Calculated properties

compound  space group  functional  result
Ca2MgRh5B2  P4/mbm  r2SCAN  bulk resistivity times mean free path along the axis where the product is largest 34.1 ×10⁻¹⁶ Ω m²
Au<sub>7</sub>Ga<sub>2</sub>Sr<sub>2</sub>  C2/m  r2SCAN  bulk resistivity times mean free path along the axis where the product is largest 32.1 ×10⁻¹⁶ Ω m²
Sr<sub>2</sub>PdCmO<sub>6</sub>  P2<sub>1</sub>/c  r2SCAN  bulk resistivity times mean free path along the axis where the product is largest 43.8 ×10⁻¹⁶ Ω m²; current spin polarization 100 %
Hf4CuGa3  Pmm2  r2SCAN  bulk resistivity times mean free path along the axis where the product is largest 25.3 ×10⁻¹⁶ Ω m²
Ag<sub>2</sub>GaTe<sub>3</sub>  Cc  r2SCAN+rVV10  bulk resistivity times mean free path along the axis where the product is largest 47.6 ×10⁻¹⁶ Ω m²
CaAg4As2  R-3m  r2SCAN  bulk resistivity times mean free path along the axis where the product is largest 95.6 ×10⁻¹⁶ Ω m²
Sc5CoIr4  P4/mmm  r2SCAN  bulk resistivity times mean free path along the axis where the product is largest 28.3 ×10⁻¹⁶ Ω m²; current spin polarization 25 %
Ce<sub>6</sub>O<sub>12</sub>W  R-3  r2SCAN+U  bulk resistivity times mean free path along the axis where the product is largest 299 ×10⁻¹⁶ Ω m²; current spin polarization 100 %
B<sub>4</sub>Ir<sub>3</sub>Pd<sub>2</sub>Y<sub>2</sub>  Fmmm  r2SCAN  bulk resistivity times mean free path along the axis where the product is largest 25.0 ×10⁻¹⁶ Ω m²
Pd4Pt15Ag  P4/mmm  r2SCAN  bulk resistivity times mean free path along the axis where the product is largest 7.97 ×10⁻¹⁶ Ω m²
KCuMn2Br8  P-3  r2SCAN+U+rVV10  bulk resistivity times mean free path along the axis where the product is largest 470 ×10⁻¹⁶ Ω m²; current spin polarization 100 %
AlLa<sub>6</sub>Te<sub>2</sub>  P-62m  r2SCAN+rVV10  bulk resistivity times mean free path along the axis where the product is largest 50.4 ×10⁻¹⁶ Ω m²; current spin polarization 12 %
Ag<sub>5</sub>BiPd<sub>6</sub>  Cmmm  r2SCAN  bulk resistivity times mean free path along the axis where the product is largest 22.7 ×10⁻¹⁶ Ω m²
FePd<sub>9</sub>Sb<sub>2</sub>  P4/mmm  r2SCAN  bulk resistivity times mean free path along the axis where the product is largest 27.8 ×10⁻¹⁶ Ω m²; current spin polarization -11 %
U6Co  I4/mcm  r2SCAN  bulk resistivity times mean free path along the axis where the product is largest 18.1 ×10⁻¹⁶ Ω m²; current spin polarization -3 %
Ag<sub>2</sub>CaGa<sub>2</sub>  P4/nmm  r2SCAN  bulk resistivity times mean free path along the axis where the product is largest 14.3 ×10⁻¹⁶ Ω m²
AgGa<sub>3</sub>Zn  Cmcm  r2SCAN  bulk resistivity times mean free path along the axis where the product is largest 19.6 ×10⁻¹⁶ Ω m²
HfZn<sub>3</sub>  Cmcm  r2SCAN  bulk resistivity times mean free path along the axis where the product is largest 20.2 ×10⁻¹⁶ Ω m²
Al<sub>3</sub>Ba<sub>2</sub>Ga<sub>2</sub>  C2/m  r2SCAN  bulk resistivity times mean free path along the axis where the product is largest 57.2 ×10⁻¹⁶ Ω m²
Fe<sub>2</sub>Sb  I4/mmm  r2SCAN  bulk resistivity times mean free path along the axis where the product is largest 39.3 ×10⁻¹⁶ Ω m²
MnO<sub>6</sub>Sb<sub>2</sub>  C2/m  r2SCAN+U  bulk resistivity times mean free path along the axis where the product is largest 250 ×10⁻¹⁶ Ω m²
Y3RhIr2In2Sn  Amm2  r2SCAN  bulk resistivity times mean free path along the axis where the product is largest 29.3 ×10⁻¹⁶ Ω m²
Ag<sub>2</sub>CuIn<sub>4</sub>  C2/m  r2SCAN  bulk resistivity times mean free path along the axis where the product is largest 12.9 ×10⁻¹⁶ Ω m²
TiTa2Al  P4/mmm  r2SCAN  bulk resistivity times mean free path along the axis where the product is largest 12.4 ×10⁻¹⁶ Ω m²
Al<sub>2</sub>Fe<sub>5</sub>Ga  I4/mmm  r2SCAN  bulk resistivity times mean free path along the axis where the product is largest 11.4 ×10⁻¹⁶ Ω m²; current spin polarization 72 %
GaPt<sub>2</sub>Sn  P2<sub>1</sub>/m  r2SCAN  bulk resistivity times mean free path along the axis where the product is largest 16.6 ×10⁻¹⁶ Ω m²
Fe2IrPt8  C2/m  r2SCAN  bulk resistivity times mean free path along the axis where the product is largest 18.8 ×10⁻¹⁶ Ω m²; current spin polarization 11 %
Ag<sub>2</sub>AuBa<sub>8</sub>Pt  P2/m  r2SCAN  bulk resistivity times mean free path along the axis where the product is largest 55.3 ×10⁻¹⁶ Ω m²
Pr2InGe2  P4/mbm  r2SCAN  bulk resistivity times mean free path along the axis where the product is largest 31.3 ×10⁻¹⁶ Ω m²
PtAuSe4  C2/m  r2SCAN+rVV10  bulk resistivity times mean free path along the axis where the product is largest 47.7 ×10⁻¹⁶ Ω m²
Ti2AuZn3  Fmmm  r2SCAN  bulk resistivity times mean free path along the axis where the product is largest 51.9 ×10⁻¹⁶ Ω m²
Au<sub>4</sub>LaMg<sub>2</sub>Zn  R-3m  r2SCAN  bulk resistivity times mean free path along the axis where the product is largest 22.9 ×10⁻¹⁶ Ω m²